DFT results

Lu5Sn3 (P63/mcm), r2SCAN lattice parameters and atomic positions by r2SCAN + spin-orbit coupling + Boltzmann transport with a constant mean free path (remark: not checked against measurements) -> transverse ordinary magnetoresistance Δρ/ρ0 (three-axis mean, B × mean free path = 100 T·nm) 3.0 %, transverse ordinary magnetoresistance Δρ/ρ0 (three-axis mean, B × mean free path = 1000 T·nm) 63 %, orbital Δρ/ρ (B ∥ I, three-axis average, Bℓ = 100 T nm) 1.3 %, orbital Δρ/ρ (B ∥ I, three-axis average, Bℓ = 1000 T nm) 21 %